Computed values

- γ-calcium orthosilicate in Pnma: GW (G0W0@r2SCAN) calculated minimum direct band gap 6.879 eV